- TS of the ligand exchange NbCl5(g) + Al(C2H5)3(g) → Nb(C2H5)Cl4(g) + Al(C2H5)2Cl(g), reaction step 2 of 2 on the singlet potential energy surface: ωB97X-D3(BJ) magnitude of the imaginary vibrational frequency 52 1/cm, Hirshfeld charge of the first reactant fragment -0.09 e
- gas-phase elimination of the OCH2CF3⁻ anion from GaCl2(OCH2CF3)⁻ to leave GaCl2: ωB97M-V//ωB97X-D3(BJ) (remark: not checked against measurements) ΔE of dissociation at 0 K 3.16 eV
- reaction Si(CH3)2(N(C(CH3)(NCH3))(CH3))* → Me-amd* + Si(CH3)2* on Cu(111), Me-amd: N,N'-dimethylacetamidinate: r2SCAN+rVV10//rev-vdW-DF2 (remark: not checked against measurements) ΔE_rxn (species adsorbed separately) 0.50 eV
- low-density amorphous structure of InGaZnO4 at 4.75 grams per cubic centimetre, Zn atom (bonded to 4 O; 3.93 Å from the defect) at interstitial H (charge -1; as H on metal; nearest metals Ga at 1.6 Å, In at 2.6 Å, Zn at 2.7 Å, In at 3.4 Å and Ga at 3.6 Å): r2SCAN meta-GGA (remark: not checked against measurements; a learned potential made the glass; usually not the lowest form at this charge; without the cell's charged background, about 0.2 eV higher per unit of positive charge; with the core hole its sign may differ) initial-state chemical shift of the Zn 1s binding energy from its mean in the defect-free film -0.21 eV, Zn 1s binding energy shift in the initial-state approximation, relative to the same atom without the defect 0.09 eV
- single Ru adatom on a pseudomorphic Pd bilayer on Ru(0001): DFT (PBEsol) (remark: not checked against measurements; the added element's arrangement is assumed) lowest hopping diffusion barrier 0.097 eV
- tungsten silicide WSi2, step along [3-31] on the (110) surface, C11b structure, unreconstructed, one layer high, from the vicinal (3 2 -3) surface with terraces 5.7 Å wide: LDA on rescaled PBEsol geometries (remark: such dipoles came out smaller than the few measured ones) step dipole per period along the edge (positive values lower the work function) -0.055 D
- amorphous SiO2 with 4.1 OH per nm², reaction O-H* + HBpin → O-B(pin)* + H2 (HBpin = pinacolborane), 1.45 nm² cell, gas at 10 Pa: transition-state theory on optB88-vdW//r2SCAN+rVV10 (remark: r2SCAN+rVV10 missed its lab check on sticking probabilities; one patch of a glass that a learned potential made; the slab has a lower form) Arrhenius activation energy of the surface reaction starting from the adsorbed state at 250 °C 1.32 eV, log10[k(250 °C)/s⁻¹] for the adsorbed precursor state reacting -1.5, log10(k_rev/s⁻¹) at 250 °C -3.1, log10 of the reaction probability per surface collision at 250 °C -8.1
- gaseous Ir(C2H4)(CO)⁻, singlet, anion of: carbonyl(ethylene)iridium: ωB97X-D3(BJ) Hirshfeld charge on Ir -0.23 e, Hirshfeld charge of the ethene ligand -0.41 e, Hirshfeld charge of the carbonyl ligand -0.36 e
- magnesium-doped tetragonal ZrO2 (space group P42/nmc) with Mg on 6.25% of its cation sites and compensating vacancies on 3.12% of its O sites, on a (111) polar-phase template at 0% epitaxial strain, in its own energetically favored orientation, one Zr30Mg2O62 quasirandom configuration: r2SCAN+rVV10 (remark: not checked against measurements) mean electronic dielectric constant 4.94
- a free-standing (-101) film of 8 cation layers cut from monoclinic (P21/c) Hf0.5Zr0.5O2, Hf and Zr in alternate planes, in-plane lattice relaxed, with areas as cut, bare: r2SCAN+rVV10 (remark: not checked against measurements; the k-mesh can miss a band edge) ionisation potential averaged over the two faces 6.92 eV, electron affinity χ (two-surface average) 2.29 eV, calculated bandgap energy (counting any surface states) 4.63 eV
- reaction NiCp(NO)* → Ni(Cp)* + NO* on Ni/Si-terminated NiSi(010) (axes b < a < c): rev-vdW-DF2 (remark: this method puts whole depositions too far uphill) ΔE_rxn (species adsorbed separately) -0.76 eV
- Li-Pd-In compound LiPdIn2 [Fm-3m, #225]: r2SCAN + spin-orbit coupling (remark: not checked against measurements) resistivity–mean free path product, constant-λ approximation 12.3 ×10⁻¹⁶ Ω m²
- rutile SnO2, substitutional Ga impurity at the Sn site, charge +1, spin 1, about C2v symmetry, nucleus: Sn with 6 O at 2.05 to 2.09 Å, 3.57 Å from the atom with the most spin, mean of 4 alike: PBEsol on HSE06 geometries (remark: not a gapped ground state in this method) spin density integrated over the atom's Voronoi cell -0.001 electrons
- initially bare rutile TiO2(110), after adsorbing 0.9 HCl per nm², 1.15 nm² cell: r2SCAN+rVV10 (remark: from a provisional projection; sensitive to the slab's thickness) bond-averaged Cl-Ti ICOHP for added Cl atoms with Ti coordination number 1 -4.35 eV, average Cl–Ti ICOBI of added Cl atoms coordinated to 1 Ti 0.88
- zircon-type HfSiO4, complex of a substitutional P impurity at the Si site and an interstitial H atom, C1 geometry, q = -2: HSE06 at r2SCAN's lattice (remark: the structure may be metastable in r2SCAN) d_min(H–Si) at the defect 1.553 Å, mean separation of the defect's phosphorus atom from 3 neighbouring oxygen atoms 1.578 Å
- the reaction N(CH3)3* + O* → CH3N(CH2)CH3* + OH* on Mo(110): harmonic transition-state theory on rev-vdW-DF2 (remark: this method missed its lab check on barriers) base-10 logarithm of the per-site forward rate constant in s⁻¹ at 200 °C and unit coverages -1.1, base-10 logarithm of the per-site forward rate constant in s⁻¹ at 300 °C and unit coverages 1.2, base-10 logarithm of the per-site forward rate constant in s⁻¹ at 400 °C and unit coverages 2.9, log10 of the reverse rate coefficient in s⁻¹ per surface site at 300 °C, for unit coverages of the reacting species 4.4
- GdScO3 perovskite, (001) thin film at a biaxial misfit strain of 0%, Pnma symmetry, a ≤ b in pseudocubic notation: DFT (PBEsol) (remark: the same calculation in PBEsol on the r2SCAN+rVV10 structure missed its lab check; functionals give different space groups) electronic dielectric constant along a 4.93, bb component of the electronic dielectric tensor 4.66, optical dielectric constant along the c axis 4.93
- lattice diffusion of Re in fcc Ir: r2SCAN meta-GGA (remark: this method missed its lab check) energy of substitutional Re relative to the lowest-energy Re configuration there 0.00 eV
- unsupported (001) nanosheet comprising 6 cationic layers of orthorhombic Pca21-ZrO2, c as polar axis, positive polar surface decorated with Cl⁻ and negative one with H⁺, areal density 1 per 27 Å² each: PBEsol on r2SCAN+rVV10 geometries (remark: not checked against measurements) surface energy (mean of both faces, relative to the crystal and free HCl at 0 K) 1.05 J m-2, formation energy relative to monoclinic P21/c bulk and gas-phase HCl at 0 K 344.0 meV per cation, bulk energy difference ΔE, parent phase minus monoclinic (P21/c) phase 52.3 meV per cation
- alpha-Al2O3 [R-3c], As on O's site, charge 0, spin 1/2, about C2 symmetry, nucleus: O with 4 Al at 1.80 to 2.17 Å, 2.82 Å from the atom with the most spin, mean of 2 alike: DD-PBE0 on HSE06 geometries a_iso(¹⁷O) -8.57 MHz, A_dip(¹⁷O) (A∥ = A_iso + 2A_dip) -2.08 MHz, quadrupolar coupling constant χ of oxygen-17 2.30 MHz, spin density integrated over the atom's Voronoi cell 0.011 electrons
- tetragonal PbTiO3 [P4mm], interstitial F: HSE06 hybrid DFT nearest-neighbour distance dNN of F (neighbour: Ti), charge -1 2.12 Å
- amorphous InGaZnO_x (In/Ga/Zn molar ratio 1/1/2), O atom (of a hydroxyl; neighbours Zn at 1.92 Å (which has 4 O), Zn at 2.01 Å (4 O), In at 2.45 Å (6 O); H at 0.988 Å; 0.99 Å from the defect) at interstitial H (charge +1; as a hydroxyl; nearest metals Zn at 2.3 Å, Zn at 2.5 Å, Ga at 2.5 Å, In at 2.9 Å and Ga at 3.0 Å): r2SCAN with a full core hole (remark: such values missed their lab check; a learned potential made the glass) O K-edge NEXAFS onset shift referenced to the same atom without the defect 2.09 eV, O K-edge NEXAFS centroid shift referenced to the same atom without the defect 0.75 eV
- bixbyite In2O3, substitutional Y impurity at the In site, charge 0, on the In site with 6 O at 2.13 to 2.23 Å, atom: O with 3 In at 2.16 to 2.24 Å and 1 Y at 2.20 Å, 2.2 Å from the defect: r2SCAN meta-GGA ground-state Bader charge of O -1.33 e, shift in the QTAIM atomic charge of O from its value in the defect-free crystal -0.04 e
- interfacial Re in the Mo(110)/N-TiN(111) coincidence interface (N-terminated TiN), energetically preferred site, 0.98 nm² of interface per solute atom, 14:13 surface cells matched at 0.8°, mismatch strain of 0.2% and -2.7% taken up by TiN: r2SCAN meta-GGA (remark: an idealized interface, with no sites tried inside the TiN) shortest Re-Mo distance from the solute 2.68 Å, shortest Re-N distance from the solute 3.62 Å, net Bader charge of the Re solute -0.78 e, rhenium solute atomic volume from Voronoi analysis 15.8 Å^3
- hydroxylated m-HfO2(-111) slab with 2.3 singly coordinated and 2.3 bridge-bonded OH groups per nm² of surface, N atom (in C9H17HfN2O3; bonded to 2 C and Hf, and to Hf of the surface; one of 2 alike) of the adsorbed product of the step O-Hf(C5H5)(NMe2)2* + O3 → O-Hf(NMe2)2(C5H5O3)* (earlier: HfCp(NMe2)3 binds at O-H and loses NMe2 as HNMe2), adsorbate coverage of 0.76 per nm²: HSE06 ΔSCF on r2SCAN+rVV10 geometries (remark: not checked against measurements; the product may have lower forms) N 1s BE shift with respect to N attached to 2 C and one Hf in the free CpHf(NMe2)3 molecule 0.18 eV
- H/Si(100)-(2×1) (1 ML, one H per dimer atom), Ta atom (bonded to 5 F and H) of intact adsorbed TaF5, adsorbate coverage of 0.85 per nm²: HSE06 ΔSCF on r2SCAN+rVV10 geometries (remark: its lab check passed, but had no case like this; its calibration, in a metal, may not carry over; less sure, as electrons probably drifted into a level that the hole pulls down; less sure for a transition metal in a compound) Ta 4f7/2 BE (vs. E_vac of the adsorbate-free surface, one-point calibration to experiment) 33.28 eV
- the reaction C2H6* → 2 CH3* on Mo/N-terminated β-Mo2N(001): rev-vdW-DF2 C–C distance at the transition state (breaking bond) 2.25 Å, ν‡ (magnitude of the imaginary frequency, fixed slab) 695 1/cm, Q_ads^TS (Bader, net) -0.47 e, change in forward activation energy on including zero-point energy -0.20 eV
- 4H-SiC [P63mc, #186], complex of a substitutional As impurity at the Si site and interstitial C, 4H polytype, charge 0, spin 1/2, on the hexagonal site of Si, about Cs symmetry, nucleus: Si with 5 C at 1.91 to 2.10 Å, 1.98 Å from the atom with the most spin: r2SCAN on HSE06 geometries spin density integrated over the atom's Voronoi cell -0.003 electrons
- isolated Al adatom on Al(111) with 0.25 ML of Si substituted into the surface layer: RPBE (remark: the same calculation in r2SCAN+rVV10 missed its lab check on metal adatoms; the added element's arrangement is assumed) ΔE_ads from the free atom (negative = exothermic) -2.683 eV
- Ti2P [P-62m]: r2SCAN meta-GGA unit cell dimension a 6.603 Å, unit-cell parameter c 3.502 Å; vs lab value: a = 6.715, c = 3.462 Å (Fe2P type)
- dissociative electron capture by gaseous CF3CHFCF3 to give CF3CHCF3⁻ and atomic fluorine, parent molecule: 1,1,1,2,3,3,3-heptafluoropropane: r2SCAN-D4//ωB97X-D3(BJ) (remark: not checked against measurements) thermochemical threshold at 0 K 2.02 eV
- ZrO2 in the polar orthorhombic Pca2_1 structure with Gd replacing 6.25% and Ge replacing 3.12% of the cations, charge-balanced by vacancies on 1.56% of the O sites, no applied stress, one quasirandom Zr29Gd2GeO63 supercell, single-domain homogeneous reversal, Pbcm-mediated, O crossing from one side of the cation planes to the other: r2SCAN meta-GGA (remark: not checked against measurements) polarisation switching barrier 135.6 meV per formula unit, E_reversed − E_initial (dopants fixed in place) 9.5 meV per formula unit, spontaneous polarization Ps (half the switched charge along c) 71.3 μC/cm²